DFT results

At the DFT-r2SCAN level, RuCr<sub>2</sub>Se<sub>4</sub> in No. 2 shows a ∂E<sub>g</sub>/∂p of 13.2 meV/GPa, a calculated bandgap volume deformation potential α<sub>V</sub> of -0.50 eV, a calculated direct-gap volume deformation potential a<sub>V</sub> of 0.48 eV, a d ln M/d ln V of 0.86 and a bulk modulus B of 37.6 GPa. At the DFT-r2SCAN level, GaFeTa in No. 74 shows an electric field gradient V<sub>zz</sub> at Ta of 8.51 ×10²¹ V/m², a Ta quadrupolar asymmetry parameter η<sub>Q</sub> of 0.54, a Ta NQCC (absolute value) of 652 MHz, a highest NQR transition frequency for Ta of 136 MHz, an electric field gradient V<sub>zz</sub> at Fe of -3.14 ×10²¹ V/m² and a Fe quadrupolar asymmetry parameter η<sub>Q</sub> of 0.14. At the r²SCAN+U level, WZrO<sub>4</sub> in No. 141 shows a B<sub>0</sub> of 279 GPa. According to DFT-r2SCAN, Zn3Al5 in P4/mmm has an average net Bader charge per Zn atom of -0.18 e and an average net Bader charge per Al atom of 0.11 e. According to r²SCAN+SOC, BaSrMnWO6 in F-43m, cubic has an orbital moment μ<sub>L</sub> of Mn with magnetisation parallel to [1 −1 1] of 0.012 μ_B and an orbital moment μ<sub>L</sub> of Mn with magnetisation parallel to [110] of 0.012 μ_B. According to r²SCAN+rVV10, NiRbCsH<sub>6</sub> in No. 156 has an energy above the convex hull of 39 meV per atom, a cohesive energy per atom of 2.52 eV per atom and a density ρ of 3.37 g cm⁻³. According to r²SCAN+U+rVV10, Ni2(TeO3)Cl2 in P21/m has a m*<sub>DOS</sub>,h of 3.0 m_e, an effective density of states in the valence band at 300 K of 1.3e+20 cm⁻³ and an energy offset ΔE to the next same-spin valence band of 0.00 eV. According to r²SCAN+rVV10, C<sub>13</sub>H<sub>12</sub>N<sub>2</sub>O<sub>4</sub>S<sub>2</sub> in No. 2 has an electron effective mass m<sub>e</sub>* at 3° from a of 13 m_e and an electron effective mass at 8° from c* of 30 m_e. According to DFT-r2SCAN, Ga<sub>4</sub>RuNi<sub>3</sub>Y<sub>2</sub> in No. 115 has a bare Drude plasma energy of 4.19 eV, an unscreened plasma energy (minimum over polarisation directions) of 3.12 eV, a ħω of the lowest plasmon of 14.29 eV, a −ε<sub>1</sub>/ε<sub>2</sub> at 633 nm of 0.46, an absorptance averaged over the solar spectrum in the opaque limit of 37 % and a visible transmittance T<sub>vis</sub> at a film thickness of 10 nm of 29 %. According to r²SCAN+U shifted to the HSE06 gap, Ba2Nd2Fe4O11 in Cmmm (remark: 4f levels left out) has a direct absorption onset at α = 1 μm⁻¹ of 3.64 eV, a calculated absorption threshold measured from the band-gap energy of 0.29 eV, a direct absorption onset at α = 10 μm⁻¹ of 3.77 eV, an optical absorption coefficient for vertical transitions at a wavelength of 589 nm of 0.00 per μm and an ideal solar cell efficiency for a 0.5 μm thick absorber with direct absorption only of 0.7 %. According to r²SCAN+U, MnTl<sub>2</sub>GeF<sub>6</sub> in No. 225 has an absolute local spin moment on Mn including SOC of 4.24 μ_B. At the DFT-r2SCAN level, Ga<sub>4</sub>CuPt in No. 123 shows a real relative permittivity (n² − k²) at 633 nm of -12 and an imaginary part of the dielectric function at 633 nm of 12.